FE o-phase ZrO2 (Pca2_1) containing substitutional La (12.5% of cations, filling adjacent bc cation planes in turn) and compensating O vacancies (3.12% of O sites), Zr28La4O62 cell at its equilibrium lattice parameters; DFT (PBEsol) (remark: not checked against measurements; a more distorted form of the stress-free polar phase is lower); mean electronic dielectric constant: 5.40
YNi3Ga2 [P6/mmm], r2SCAN structure; HSE06 + Boltzmann transport with a constant mean free path (remark: the same calculation in r2SCAN missed its lab check; the mean Hall coefficient's sign depends on the scattering that is assumed; so anisotropic that a polycrystal's value can lie far from the mean); apparent charge-carrier density from the modulus of the mean Hall constant at 295 K: 1.53 ×10²² cm⁻³; Hall mobility per nanometre of carrier mean free path (T = 295 K): 2.69 cm2/V·s
thermal ALD of Ir on Ir(111) from IrCl3, then CH3CH(CH3)OH, doses: 10 Pa for 2 s then 100 Pa for 10 s, with 5 s purges; a mean-field microkinetic model on rev-vdW-DF2 (worse than guessing on published processes) (remark: this model missed its lab check; by-products leave only because the model's crowding weakens their binding; unlimited, CVD-like growth from an endless supply of gas, with solid C favoured; growth may be false, as a reactant would probably just condense); net Ir GPC at 400 °C: 1500 atoms/nm²
Si-O bond breaking by OH⁻ (aqueous, SiO_xN_y cluster model Si(NHSiH3)2(OH)-OSiH3), 3 additional explicit water molecules, 1 M etchant, associative mechanism; r2SCAN-D4/SMD//B3LYP-D4 (remark: this method missed its lab check); ΔG‡ at 25 °C (maximum rise in G from the reactants or any prior minimum): 38.6 kJ mol⁻¹; log₁₀(k_TST/s⁻¹) per bond (25 °C, [etchant] = 1 M): 6.0
a free-standing (100) film of 8 cation layers cut from antipolar orthorhombic (Pbca) ZrO2, indexed on a 10.1 × 5.3 × 5.1 Å cell, bare; r2SCAN+rVV10 (remark: not checked against measurements); surface energy (mean of both faces): 2.12 J m-2; energy with respect to the bulk monoclinic (P21/c) phase: 463.0 meV per cation; bulk energy of the parent phase with respect to monoclinic P21/c bulk: 21.0 meV per cation; abs(E_vac(top face) − E_vac(bottom face)): 0.00 eV
the gas-phase dissociative ionization e⁻ + IrI(CO) → Ir(CO)⁺ + I + 2 e⁻; PBE0-D3(BJ)//ωB97X-D3(BJ) (remark: not checked against measurements; a ground state's spin is unsure); thermochemical threshold at 0 K: 11.01 eV
amorphous InGa3Zn2O8 capped with amorphous Al2O3, model's 49 O atoms bonded to three Al in the amorphous Al2O3 in a stack; PBEsol on HSE06 geometries (remark: atoms' shifts narrowly missed their lab check; one small model of the interface; includes this model's interface dipole); average initial-state O 1s core-level shift relative to the mean binding energy inside the amorphous InGa3Zn2O8: -0.86 eV; minimum O 1s binding energy shift without final-state screening, measured from the average line inside the amorphous InGa3Zn2O8: -1.82 eV; maximum initial-state O 1s binding energy minus the corresponding average inside the amorphous InGa3Zn2O8: -0.24 eV
aqueous [Zr(C2H4NO2)2(OH)2(H2O)], capped octahedral, singlet, ligand bound by 2 amine N and 2 carboxyl O; ligand, in any protonation state: glycinate; ωB97M-V/SMD//B3LYP-D4 with no outer waters; Zr–O(H2O) WBI: 0.29